{"compound": "RhSi", "space_group": "Pnma", "system": "In impurity, chemical-potential range limited by precipitation of the pure elements or by vacancies forming spontaneously, without other compounds as competing phases", "method": "optB86b-vdW on r²SCAN geometries", "remark": "not checked against measurements", "equilibrium activation energy of diffusion as an interstitial, from its most stable site (Rh-rich) [eV]": 5.41, "equilibrium activation energy of diffusion as an interstitial, from its most stable site (Si-rich) [eV]": 4.37}
{"compound": "WN", "space_group": "Pm-3m", "system": "Be impurity, chemical-potential range limited by precipitation of the pure elements or by vacancies forming spontaneously, without other compounds as competing phases", "method": "optB86b-vdW on r²SCAN geometries", "remark": "not checked against measurements", "equilibrium activation energy of diffusion as an interstitial, from its most stable site (W-rich) [eV]": 5.90, "equilibrium activation energy of diffusion as an interstitial, from its most stable site (N-rich) [eV]": 5.90}